Calculated properties

Task: estimate the r2SCAN+rVV10 result for the band of the O-H stretch of weakly hydrogen-bonded OH bonded to Si (one mode per cell) at the reacting site before the step O-Hf(C5H5)(NMe2)(OH)* + H2O → O-Hf(C5H5)(OH)2* + HNMe2 (earlier: HfCp(NMe2)3 binds at O-H and loses NMe2 as HNMe2, then H2O replaces the grafted group's NMe2 with OH, releasing HNMe2) on hydroxylated (101) face of α-cristobalite SiO₂ with 4.9 OH nm⁻² present as single silanols (1.6 nm² cell) (remark: not checked against measurements).
Answer: surface-normal component of the infrared intensity per cell 99 km/mol